First-principles data

ZrCp(NMe2)3 adsorbed on bare Si0.5Ge0.5(100), with buckled dimers (p(2×2)), non-dissociative adsorption, θ = 0.82 nm⁻²
functional: r2SCAN+rVV10
remark: partly dissociated, with a bond stretched by over 18%; one random arrangement of the alloy
shortest bond length between an Zr atom of the adsorbate and an Ge atom of the surface: 3.09 Å
shortest bond length between an N atom of the adsorbate and an Si atom of the surface: 1.87 Å
largest Zr-N bond length change upon adsorption: 0.430 Å
largest Zr-C bond length change upon adsorption: 0.067 Å
largest C-N bond length change upon adsorption: 0.040 Å